Q: What does r2SCAN+rVV10 give for Gd2SnO5 (space group Cm) (remark: the magnetic order is undecided)?
A: The largest atomic moment is 6.86 μB, the magnetisation is 0.18 T and the lead of parallel spins over the best other order is -4 meV per magnetic atom.

Q: What does r2SCAN meta-GGA give for V<sub>4</sub>CrRh (space group P4<sub>2</sub>/mmc, #131)?
A: The formation energy is -0.19 eV per atom.

Task: estimate the r2SCAN+U result for Y3NiO6 (space group Cmc21).
Answer: magnetic moment 0.30 μB per atom

Q: What does r2SCAN meta-GGA give for ZrW (space group R-3m, #166)?
A: The formation energy is 0.05 eV per atom.

Task: estimate the the RPA on the bulk modulus (on r2SCAN's orbitals) result for ordered In<sub>0.75</sub>Al<sub>0.25</sub>Bi (space group P-43m, #215).
Answer: bulk modulus by the RPA 42 GPa

Task: estimate the derived from VASP (r2SCAN) and from the RPA on formation and cohesion (on r2SCAN's orbitals) result for Ni<sub>3</sub>ScF<sub>15</sub> (space group R32, #155).
Answer: disagreement between the RPA's formation energy and the functional's 0.26 eV per atom

Q: What does r2SCAN+rVV10 give for AlGe<sub>5</sub>Bi<sub>2</sub> (space group Cm, #8)?
A: The density is 6.58 g/cm³, the energy above competing phases is 50 meV/atom, the cohesive energy is 3.59 eV/atom and the states at Fermi level is 0.10 per eV per atom.

Q: What does r2SCAN+rVV10 give for TaMnFe<sub>2</sub>OsGe (space group Cmc2<sub>1</sub>, #36)?
A: The magnetic moment is 1.38 μB per atom.